First-principles data

1. substitutional Zn at a site 2.5 Å below the Mo(111) surface: r²SCAN+rVV10 on rescaled rev-vdW-DF2 geometries (remark: the same calculation in rev-vdW-DF2 missed its lab check on pure metals) substitution energy of Zn for Mo relative to bulk Zn and bulk Mo 0.94 eV, ΔE_seg (this site minus the equivalent site at 5.2 Å depth) -0.02 eV
2. the gas-phase reaction IrCp(CO)(py) → IrCp(CO) + pyridine, py: pyridine: PBE0-D3(BJ) d(Ir-N) to the leaving ligand in the reactant 2.044 Å, sum of Wiberg-Mayer bond orders to the leaving ligand 0.51, reciprocal of the compliance constant of the bond that breaks 211 N/m, Bader charge of the leaving ligand in the reactant 0.06 e, vertical electronic dissociation energy (unrelaxed fragments) 204 kJ/mol